First-principles data

Sb$_5$Se (010) surface (Imm2) / r2SCAN+rVV10 / electron work function 4.4 eV